DFT results

Task: estimate the DFT-PBEsol result for LuPd3Au in #1.
Answer: cell volume per atom 16.6 A^3/atom